Simulation summary

* KSbBr4 [C2/m]: DD-r2SCANH computed bandgap energy 3.0 eV
* ordered HfSTe$_{0.5}$Se$_{0.5}$ [Pmc2$_1$, orthorhombic]: HSEsol computed bandgap energy 0.3 eV
* NbZn$_2$ [I4/mmm, tetragonal]: r2SCAN computed bandgap energy 0.0 eV
* Ba$_2$CoAuN [P4/mmm, tetragonal], +1% biaxial strain in the (001) plane, other dimensions held: r2SCAN computed bandgap energy 0.0 eV
* ordered Ga$_{0.875}$Al$_{0.125}$N [Cm, monoclinic], at 6 GPa: HSE06@PBE computed bandgap energy 3.6 eV
* Ge5Te7 [C2/m]: r2SCAN-L computed bandgap energy 0.0 eV
* CaMgPb$_2$P$_4$ [C2, monoclinic]: CAM-B3LYP computed bandgap energy 3.4 eV
* elpasolite cesium silver bismuth bromide, +1% biaxial strain in the (111) plane: HSE06@PBE computed bandgap energy 2.0 eV; vs observed: unstrained Cs2AgBiBr6 (double perovskite, Fm-3m): band gap = 1.95 eV
* C$_2$ZnN$_2$Se$_2$ [C2/m, monoclinic], at 0.5 GPa: HSE06+D3 computed bandgap energy 2.2 eV
* FeIr$_4$ [C2/m, monoclinic], -3% biaxial strain in the (001) plane: optB88-vdW computed bandgap energy 0.0 eV
* Cd$_3$Be$_5$S$_4$Se$_4$ [P3m1, trigonal], at 12 GPa: TASK computed bandgap energy 1.5 eV
* MnCo7 [P4/mmm]: HSE06 computed bandgap energy 0.0 eV
* MgMnZn$_2$N [P4/mmm, tetragonal], on the lattice of MgMnNi2N: HSE06 computed bandgap energy 0.0 eV
* Y$_4$Rh$_2$Co$_2$BC [I4/mmm, tetragonal]: HSE06 computed bandgap energy 0.0 eV
* BaZrAs2 [P63/mmc], +1% biaxial strain in the (10-10) plane: OFR2 computed bandgap energy 0.0 eV
* rocksalt yttrium nitride, -1% uniaxial strain along [001]: PBE0 computed bandgap energy 1.7 eV; vs observed: unstrained YN (Fm-3m): band gap = 1.5 eV
* C6H6S6 [P21/c], at 4.5 GPa: r2SCAN+D3(BJ) computed bandgap energy 2.3 eV
* neon (Ne) [Im-3m, cubic]: HSE06+D3 computed bandgap energy 14.7 eV; vs observed: Ne (solid, Fm-3m): band gap = 21.42 eV (Wannier exciton series limit, exciton absorption spectra)
* aluminum nitride (AlN) [P6$_3$/mmc, hexagonal]: HSE06@PBE computed bandgap energy 3.0 eV; vs observed: AlN (P63mc): band gap = 6.28 eV
* NiAs-type magnesium telluride [P6$_3$/mmc, hexagonal], +3% biaxial strain in the (0001) plane: HSE06 computed bandgap energy 1.2 eV; vs observed: unstrained MgTe (phase not stated): band gap = 3.49 eV
* Mo2AuSe4 [Fd-3m]: HSE06 (remark: not the ground state) computed bandgap energy 0.0 eV
* Au$_4$Ge [I-42m, tetragonal]: HSE06 computed bandgap energy 0.0 eV
* monoclinic C12H8AuN5O3 [C2]: HSE06+D3(BJ) computed bandgap energy 2.4 eV
* LaAu$_5$ [F-43m, cubic]: r2SCAN+SOC computed bandgap energy 0.0 eV
* ZrNb$_2$Si$_2$C$_5$ [P3m1, trigonal], P3m1 order with 20% unlike pairs: PBEsol computed bandgap energy 0.0 eV
* GePBr [P6$_3$mc, hexagonal]: rev-vdW-DF2 (remark: doubtful: the gap is so narrow that the bands may be crossed or inverted) computed bandgap energy 0.0 eV
* Sr$_3$Mg$_2$P$_4$ [C2/m, monoclinic], +2% biaxial strain in the (100) plane, other dimensions held: vdW-DF computed bandgap energy 0.0 eV
* HfTiP [P-62m], +1% uniaxial strain along [11-20]: rMS-RPBEl computed bandgap energy 0.0 eV
* Ti$_3$PtS$_6$Se$_2$ [P3m1, trigonal]: HSE06+D3(BJ) (remark: doubtful) computed bandgap energy 0.4 eV
* Ti$_2$N$_2$O [C2/m, monoclinic]: HSE06 computed bandgap energy 2.2 eV
* Ag$_2$SbF$_8$ [C2/m, monoclinic]: r2SCAN+D3(BJ) computed bandgap energy 0.0 eV
* Ba$_6$Ni$_5$S$_{15}$ [R32, rhombohedral]: HSEsol (remark: doubtful: a missing or small moment may come from starting with too little spin, or none) computed bandgap energy 0.0 eV